At the HSE06 ΔSCF on r2SCAN+rVV10 geometries level, a C atom (in CHCuO2; bonded to H, 2 O and Cu) of the adsorbed product of the step O-Cu(hfac)* + HCOOH → O-Cu(O2CH)* + Hhfac (earlier: Cu(hfac)2 binds at O-H and loses hfac as Hhfac) on α-cristobalite SiO₂(101) surface with 4.9 single silanol groups per nm² (θ = 0.61 nm⁻²) (remark: not checked against measurements; the product may have lower forms; less sure, as electrons probably drifted into a level that the hole pulls down) shows a ΔBE(C 1s) vs. C bonded to H and 2 O in HCOOH(g) of -1.12 eV. At the DD-PBE0 on HSE06 geometries level, the Sr_{Zr}–Ta_{Zr} pair in monoclinic zirconia (P2₁/c) (charge -2, spin 1/2, about C1 symmetry, nucleus: Ta with 7 O at 1.95 to 2.27 Å, part of the defect and with the most spin) (remark: transition-metal guests' couplings missed their lab check; the orbital term is left out, and may be large; the isotropic part lacks core polarization) shows a dipolar hyperfine coupling constant of ¹⁸¹Ta (T in A∥ = a_iso + 2T) of -66.2 MHz. At the HSE06 level, C on O's site next to W on Hf's site in monoclinic HfO2 (P21/c) (charge -2, spin 1, on the O site with 4 Hf at a mean 2.20 Å, about C1 symmetry, nucleus: W with 1 C at 2.04 Å and 6 O at 2.07 to 2.23 Å, part of the defect and with the most spin) (remark: transition-metal guests' couplings missed their lab check; much of the isotropic part may be the PAW potential's error; the PAW potential made test molecules' isotropic parts too large; the orbital term is left out, and may be large; the isotropic part lacks core polarization; in a test radical the isotropic part was over 25% off the all-electron value) shows a principal ¹⁸³W hyperfine coupling constant (smallest in magnitude) of -145 MHz, a ¹⁸³W hyperfine tensor principal value of intermediate magnitude of -155 MHz and a largest-magnitude principal value of the ¹⁸³W hyperfine tensor of -177 MHz. At the r2SCAN+rVV10//rev-vdW-DF2 level, the reaction Ti(CH3)Cp2* → Ti(CH3)(Cp)* + (Cp)* on Si-terminated C49-TiSi2(021) (axes a < c < b) (remark: the same calculation in rev-vdW-DF2 missed its lab check; DFT didn't follow the whole path) shows an energy barrier for the surface reaction from the adsorbed initial state of 1.23 eV. According to transition-state theory on HSE06-D3(BJ)//r2SCAN+rVV10 with a CCSD(T) cluster correction, the etch step (*Si)2(*SiH)Si• + CH2F2(g) → (*Si)2(*SiH)SiF + CH2F(g) (the dangling bond taking F from CH2F2) on Si(100)-(2×1), with one H on each dimer atom (1.18 nm² cell) (remark: this method missed its lab check on barriers; semilocal DFT tends to lower or remove radicals' barriers) has a log₁₀ of the barrier-crossing rate (s⁻¹ per free site) from the gas phase at 25 °C and 1 Torr of -18.6, a log₁₀ of the barrier-crossing rate (s⁻¹ per free site) from the gas phase at 250 °C and 1 Torr of -9.4, a log₁₀ of the barrier-crossing rate (s⁻¹ per free site) from the gas phase at 600 °C and 1 Torr of -4.2, a log10 of the rate constant in s⁻¹ for passage from the adsorbed state through the TS at 25 °C of -10.7 and a log10 of the rate constant in s⁻¹ for passage from the adsorbed state through the TS at 250 °C of -0.7. At the HSE06 band edges on the r2SCAN+rVV10 line-up level, the short-circuited Ru(0001)/Pca2_1-Hf₀.₅Zr₀.₅O₂(111)/Ru(0001) heterostructure (6 cation planes thick, ordered alloy, hcp Ru strained to fit the film, abrupt single-domain model, polarization counted from cubic fluorite, with V in place of all the outermost cations and 1/2 O added for each outermost cation at its top interface, polarized away from the top interface) (remark: this method missed its lab check; sensitive to spin) shows an E_C − E_F at the interface that the polarisation points away from of 2.47 eV, an n-type Schottky barrier with polarisation pointing towards the interface of 2.50 eV, a depth of the valence-band maximum below the electrode Fermi level (P away from the interface) of 3.22 eV and a Schottky barrier for holes Φ_Bp (P toward the contact) of 3.20 eV. At the binary-encounter-Bethe (BEB) theory on G0W0 levels//ωB97X-D3(BJ) level, gaseous TiF3Cl (name: chlorotrifluorotitanium) (remark: not checked against measurements) shows a maximum total electron-impact ionization cross section of 9.59 Å² and an electron energy E_max at peak ionization cross section of 98 eV. At the LAK on r2SCAN geometries level, an O atom (bonded to 3 Ga; 2.98 Å from the defect) at an O vacancy (charge +2; the missing O was bonded to 3 Ga; nearest metals Ga at 1.6 Å, Ga at 2.5 Å, Ga at 2.7 Å, Ga at 3.2 Å and Ga at 3.3 Å) in amorphous Ga2O3 (remark: such values missed their lab check; a learned potential made the glass) shows a ¹⁷O NMR quadrupolar coupling parameter C_Q of 4.55 MHz. At the RPBE level, a single Pt atom adsorbed at the B step edge (triangular microfacet) of Pd(111) (remark: the same calculation in r2SCAN+rVV10 missed its lab check on metal adatoms; the adatom is metastable, as it's lower once it enters or rearranges the surface; the slab's magnetism may be an artefact) shows an E_ad at the lower side of the step edge (isolated-atom reference, negative = stable) of -4.178 eV. At the harmonic transition-state theory on RPBE//rev-vdW-DF2 level, the loss of one O atom from adsorbed CFO to the Ir(100) surface, leaving CF* and O* shows a log10(k_f/s⁻¹) at 200 °C of 2.8, a log10(k_f/s⁻¹) at 300 °C of 4.5, a log10(k_f/s⁻¹) at 400 °C of 5.7 and a log10 of the backward rate constant in site⁻¹ s⁻¹ at 300 °C and unit coverages of 5.3. At the LAK on r2SCAN geometries level, an O atom (bonded to 3 In and 1 Ga; 2.19 Å from the defect) at interstitial H (charge -1; as a hydroxyl; nearest metals Ga at 2.4 Å, In at 2.6 Å, In at 2.7 Å, In at 2.8 Å and In at 2.9 Å) in non-crystalline In-Ga oxide of metal composition In:Ga = 3:1 (remark: such values missed their lab check; a learned potential made the glass; metals trap two of the electrons, and in HSE06 such forms are almost never as stable as charge +1; includes a lasting rearrangement of the glass) shows a ¹⁷O NMR quadrupolar coupling parameter C_Q of -1.00 MHz. According to r2SCAN on HSE06 geometries, Cd on Ga's site next to Mg on Ga's site in wurtzite GaN (P63mc) (charge -1, spin 1/2, about Cs symmetry, nucleus: Ga with 4 N at 1.92 to 1.97 Å, 4.43 Å from the atom with the most spin, mean of 2 alike) has an e²qQ/h for ⁶⁹Ga of -9.82 MHz and an atomic spin population (Voronoi partitioning) of 0.001 electrons.